Simulation summary

compound, space group, functional, remark, energy of mixing from CaCuAsF and PbCuAsF in the P4/nmm structure [meV/atom]
tetragonal Ca3PbCu4As4F4, #107, r2SCAN+SOC, doubtful: it includes the strain energy of another functional's geometry, -10.65